Simulation summary

[HSE06+D3(BJ)] Hf₂Zr₂Se₃S₂Te₃ (space group Pm, No. 6): density of states within about 0.4 eV of the Fermi level = 0.105 states/eV per atom
[OFR2] CuS (copper(II) sulfide) (space group P6₃mc, No. 186): density of states within about 0.4 eV of the Fermi level = 0.784 states/eV per atom
[LDA] YMg₃Pt₄Sb₄ (space group P4̄3m, No. 215) (remark: doubtful): density of states within about 0.4 eV of the Fermi level = 0.351 states/eV per atom, energy of mixing from MgPtSb and YPtSb in the F-43m structure = 21.18 meV/atom
[r²SCAN] HfV2Rh9 (space group P-3m1), +1.6% biaxial strain in the (0001) plane: density of states within about 0.4 eV of the Fermi level = 0.711 states/eV per atom, energy relative to the unstrained cell = 12.19 meV/atom, mean in-plane stress, positive in tension = 8.388 GPa